Calculated properties

With B3LYP-D4/C-PCM with no outer waters, we obtain for aqueous [Ga(C6H4NO2)(H2O)4]²⁺ (octahedral, singlet, ligand bound by 1 carboxyl O and 1 ring N; ligand, in any protonation state: picolinate) an oxygen–hydrogen bond length for the most positive hydrogen of 0.973 Å, a zero-point energy (ZPE) of 513.9 kJ mol⁻¹ and a number of atoms coordinated to Ga of 6. Calculations on gaseous CF3Cl (name: chlorotrifluoromethane) with CCSD(T)//ωB97X-D3(BJ) (remark: not checked against measurements; spin-contaminated) yield an anion vertical detachment energy (anion greatly stretched) of 3.11 eV. Calculations on L12 NbZn<sub>3</sub> (r2SCAN structure) with DFT (r2SCAN) yield an average Fermi velocity of 6.50 ×10⁵ m/s. With DFT (r2SCAN), we obtain for cleavage on the (210) plane of RuAl [Pm-3m] (cut between atomic planes 0.67 Å apart, with Ru outermost on one side and Al on the other) (remark: r2SCAN probably overstates the clean faces' magnetism) a maximum atomic moment m<sub>max</sub> at a rigid cleavage opening of 0.8 Å of 0.57 Bohr magnetons, a maximum atomic moment m<sub>max</sub> at a rigid cleavage opening of 1.05 Å of 0.68 Bohr magnetons, a maximum atomic moment m<sub>max</sub> at a rigid cleavage opening of 1.4 Å of 0.80 Bohr magnetons, a maximum atomic moment m<sub>max</sub> at a rigid cleavage opening of 1.9 Å of 0.98 Bohr magnetons, a maximum atomic moment m<sub>max</sub> at a rigid cleavage opening of 2.6 Å of 1.06 Bohr magnetons and a maximum atomic moment m<sub>max</sub> at a rigid cleavage opening of 3.6 Å of 1.02 Bohr magnetons. With r²SCAN+rVV10//rev-vdW-DF2, we obtain for the reaction NH3* + F* → NH2* + HF* on Ni-terminated δ-Ni2Si(100) (axes b < a < c) (remark: not checked against measurements) a ΔE<sub>rxn</sub> (species adsorbed separately) of 0.95 eV. Calculations on the reaction Al(CH3)3(g) → Al(CH3)2* + CH3* (dissociative adsorption) at the two atoms of one dimer (bare As and bare As) on clean GaAs(001)-c(4×4)β (the dimer is the middle one of its block, 1.28 nm² cell) with RPBE//r²SCAN+rVV10 (remark: not checked against measurements) yield a ΔE<sub>ads</sub> before reaction (negative if bound) of 0.12 eV and a reaction energy from separated reactants to product of 0.08 eV. With rev-vdW-DF2, we obtain for HfBr<sub>4</sub> adsorbed at the bare (001) face of β-Mo<sub>2</sub>N (coverage 0.69 per nm², intact) (remark: the same calculation in r2SCAN+rVV10 missed its lab check; the surface is metastable, as it has a lower form) an adsorbate binding energy E<sub>b</sub> (more negative = stronger binding) of -3.85 eV. With r²SCAN+rVV10, we obtain for the reaction NH3(g) → NH2* + H* (dissociative adsorption; NH2 goes to the Al atom and H to the N atom) at two bonded surface atoms (bare Al and bare N) on clean AlN(11-20) surface (1.07 nm² cell) a QTAIM (Bader) charge of the reacting Al atom at the transition state of 2.50 e and a QTAIM (Bader) charge of the reacting H atom at the transition state of 0.47 e.